First-principles data

[r2SCAN] titanium aluminum nitride Ti3AlN4 (#156), (11-20) surface, 6.4 Å film: surface energy σ = 1.69 J/m²
[PET-MAD-S 1.6 (machine-learned potential)] Th-Al compound Th2Al (#140), (101) surface, 9.0 Å film: surface energy σ = 1.26 J/m²